Crystal, Space group, Method, Remark, Result, expt.
CuAgAuAl, F-43m, DFT (r2SCAN), -, CIE L* 84; a* (CIELAB colour) 26; b* coordinate in CIELAB colour space 23; chroma C* 35, -
P2Pd8Zn, No. 12, DFT (r2SCAN), -, shortest Pd–P bond length 2.33 Å; shortest Pd–Zn bond length 2.58 Å, -
Ru5Sc6, No. 71, DFT (r2SCAN), -, spectral reflectance R(λ) at 450 nm 44 %; spectral reflectance R(λ) at 550 nm 44 %; spectral reflectance R(λ) at 633 nm 44 %; spectral reflectance R(λ) at 650 nm 46 %, -
BaH4O8P2, No. 56, r2SCAN shifted to the HSE06 gap, -, static index of refraction (electronic only) 1.57; ε∞ 2.48; refractive index at 589 nm 1.58; Δn(λ → ∞) 0.057; birefringence at a wavelength of 589 nm 0.059; Abbe value 83, -
CuFeRh4, No. 123, DFT (r2SCAN), -, ΔHf 0.0 eV atom⁻¹, -
AsNi2Pd, No. 63, DFT (r2SCAN), -, CIE L* 77; a* (CIELAB colour) 2; b* coordinate in CIELAB colour space 6; chroma C* 6, -
BiIr5Sn6, No. 107, DFT (r2SCAN), -, theoretical band-gap energy (incl. SOC) 0.00 eV, -
Cu3F8Ga, No. 4, r2SCAN+U, -, 3d orbital population per Cu atom (occupied states) 9.4; normalized first moment of the occupied Cu 3d projected density of states about the VBM -3.56 eV; 4s orbital population per Ga atom (occupied states) 0.4; normalized first moment of the occupied Ga 4s projected density of states about the VBM -8.92 eV; 4p orbital population per Ga atom (occupied states) 0.5; normalized first moment of the occupied Ga 4p projected density of states about the VBM -7.02 eV, -
MgZn2Zr3, No. 123, DFT (r2SCAN), -, CIE L* 81; a* (CIELAB colour) -1; b* coordinate in CIELAB colour space 0.00; chroma C* 1, -
TiPdB, Cmcm, DFT (r2SCAN), -, maximum ρλ over the transport axes 40.2 ×10⁻¹⁶ Ω m², -
Rb10SeTe4, No. 87, r2SCAN+rVV10, -, average Bader volume of Rb 32.9 Å³; average Bader volume of Te 69.2 Å³; average Bader volume of Se 56.0 Å³, -
Co2Cr3O12, No. 60, r2SCAN+U, -, principal component of the electric field gradient at the cobalt site 13.5 ×10²¹ V/m²; EFG asymmetry parameter η at the Co site 0.05; magnitude of CQ(Co) 137 MHz; highest pure quadrupole resonance frequency of cobalt 29.4 MHz, -
NbO4Y, No. 141, DFT (r2SCAN), -, hull distance 121 meV/atom; E_coh 6.99 eV atom⁻¹; volumetric mass density 4.67 g/cm^3, NbO4Y (C2/c): density = 5.52 g/cm³
Cl6CrCsFe, No. 5, r2SCAN+U+rVV10, -, effective mass mn* for electrons 13° away from [10−1] 22 m_e, -
InMg6Sn5, No. 71, DFT (r2SCAN), -, "ε″ (interband, 0.5 eV) 91; ε″ (interband, 0.75 eV) 37; ε″ (interband, 1 eV) 14; ε″ (interband, 1.25 eV) 7.0; ε″ (interband, 1.5 eV) 4.8; ε″ (interband, 2 eV) 21", -
Ga2Ni3, No. 166, DFT (r2SCAN), -, 3d orbital population per Ni atom (occupied states) 8.9; mean energy of the filled nickel 3d states measured from the Fermi level -1.87 eV; 4s orbital population per Ga atom (occupied states) 1.1; mean energy of the filled gallium 4s states measured from the Fermi level -7.54 eV; 4p orbital population per Ga atom (occupied states) 2.5; mean energy of the filled gallium 4p states measured from the Fermi level -4.54 eV, -
NaS2Sc, No. 166, DFT (r2SCAN), -, principal component of the electric field gradient at the sodium site -0.31 ×10²¹ V/m²; EFG asymmetry parameter η at the Na site 0.00; magnitude of CQ(Na) 0.790 MHz; highest pure quadrupole resonance frequency of sodium 0.395 MHz; principal component of the electric field gradient at the scandium site 0.27 ×10²¹ V/m²; EFG asymmetry parameter η at the Sc site 0.00, -
LaPuO5, C2/c, r2SCAN+U, -, 5d orbital population per La atom (occupied states) 1.0; normalized first moment of the occupied La 5d projected density of states about the VBM -2.41 eV; 4f orbital population per La atom (occupied states) 0.2; normalized first moment of the occupied La 4f projected density of states about the VBM -1.54 eV; 6d orbital population per Pu atom (occupied states) 1.6; normalized first moment of the occupied Pu 6d projected density of states about the VBM -3.14 eV, -
Hf2PdPt, No. 31, DFT (r2SCAN), -, 400–700 nm absorption cross section per volume of a sphere in water in the small-particle limit 17 μm²/μm³; 700–1350 nm absorption cross section per volume of a sphere in water in the small-particle limit 5.8 μm²/μm³, -
La2S6Tl3Tm, No. 12, hybrid DFT (HSE06), 4f levels left out, theoretical Eg 2.3 eV, -
Nb2Pt9Rh, No. 123, DFT (r2SCAN), -, DOS(EF) 0.62 per eV per atom, -
AgGa5Ru4, No. 123, DFT (r2SCAN), -, Bader partial charge averaged over Ru sites -0.59 e; Bader partial charge averaged over Ag sites -0.23 e; Bader partial charge averaged over Ga sites 0.52 e, -
Zr2TiNiPd3As4, Pm, DFT (r2SCAN), -, maximum ρλ over the transport axes 134 ×10⁻¹⁶ Ω m², -
GaPd2Sc, No. 194, DFT (r2SCAN), -, incompressibility 134 GPa, -